DFT results

With DFT-HSE06, we obtain for Sc3As2Bi (P-3m1) (remark: without LO-TO splitting) a top optical phonon of 277 cm-1.